First-principles data

formula, system, functional, remark, defect level (+2/+1) above EV of a-Si3N4 [eV], defect level (+1/0) above EV of a-Si3N4 [eV], defect level (0/-1) above EV of a-Si3N4 [eV], defect level (-1/-2) above EV of a-Si3N4 [eV]
O vacancy near the SiO2/Si3N4 interface, "2.7 Å from interface 1 in a-SiO2, coordinated by 2 Si", HISS, one site in one model; the same calculation in HSE06 missed its lab check, 1.26, 1.83, 4.38, 5.11